Simulation summary

## Ba₂ZnSi₂O₇ in C2/c
an optimally tuned hybrid (PBE-based) results
tuned percentage of short-range HF exchange: 32.6 %
second central moment of the Wannier function used in the tuning procedure: 1.18 Å²

## CsLuCdTe₃ in Cmcm
an optimally tuned hybrid (PBE-based) results
tuned percentage of short-range HF exchange: 38.5 %
second central moment of the Wannier function used in the tuning procedure: 3.16 Å²